r2SCAN+rVV10 gives C7H16N2O4S in P-1 a volume of 7.9 Å³/atom. r2SCAN+rVV10 shifted to the HSE06 gap gives C17H13ClN4O in P-1 a n(0) of 1.96, an electronic contribution to the dielectric constant of 3.86, a n(589 nm) of 2.14, a zero-frequency electronic birefringence Δn(0) of 0.805, a double refraction for 589 nm light of 1.116 and a direct absorption edge (α = 1 μm⁻¹) of 2.77 eV. r²SCAN predicts that orthorhombic Y2Ni2Ga in Cmmm has a bulk modulus of 90 GPa. r²SCAN gives orthorhombic MgGaCrS4 in Imma an electric field gradient Vzz at Mg of -0.064 ×10²¹ V/m², a magnesium electric field gradient (EFG) asymmetry parameter of 0.15, an abs(CQ) for Mg of 0.307 MHz, a max. NQR freq. (Mg) of 0.092 MHz, an electric field gradient Vzz at Ga of -1.01 ×10²¹ V/m² and a gallium electric field gradient (EFG) asymmetry parameter of 0.95. r2SCAN+U predicts that orthorhombic Co2Cr3O12 in Pbcn has a ΔE to next VB (same spin) of 0.00 eV. r2SCAN+rVV10 gives monoclinic C5H12ClGaO in P21/c a gallium 4s occupation number per atom of 0.8, a DOS-weighted average of E − E_VBM over occupied Ga 4s states of -5.58 eV, a gallium 4p occupation number per atom of 1.0, a DOS-weighted average of E − E_VBM over occupied Ga 4p states of -3.30 eV, a hydrogen 1s occupation number per atom of 0.8 and a DOS-weighted average of E − E_VBM over occupied H 1s states of -4.85 eV. r²SCAN predicts that tetragonal YSc2Ni3 in P4/mmm has a volume of 16.7 Å³/atom. HSE gives orthorhombic CsNaHfSe3 in Cmcm a computed smallest direct gap of 2.48 eV, a computed electronic band gap Eg with SOC included of 2.43 eV and a computed direct band gap with SOC of 2.46 eV. r²SCAN gives cubic AgSe2 in Pa-3 an intraband plasma frequency of 3.97 eV, a vF,rms of 5.28 ×10⁵ m/s and a λ × ρ0 of 16.8 ×10⁻¹⁶ Ω m². r2SCAN+rVV10 gives Rb2PdI3F in Amm2 an electron effective mass mn* (density of states) of 0.87 m0, an effective density of states for electrons at T = 300 K of 2e+19 cm^-3, a spacing of the two lowest CBs of 3.50 eV, an effective mass of holes of 1.6 m0, a hole DOS effective mass of 3.0 m0 and a NV (300 K) of 1.3e+20 cm^-3. r²SCAN gives hexagonal Hf4C2BiS in P-6m2 a hyperbolic window width of 0.00 eV and an interband ε2 averaged over 800–2500 nm of 31. r²SCAN gives tetragonal La2Au3Al4Sn in P-4m2 an aluminum 3p occupation number per atom of 2.2, an aluminum 3p band centre (filled states only, Fermi level at zero) of -3.19 eV, a tin 5s occupation number per atom of 1.2, a tin 5s band centre (filled states only, Fermi level at zero) of -8.13 eV, a tin 5p occupation number per atom of 2.8 and a tin 5p band centre (filled states only, Fermi level at zero) of -3.71 eV.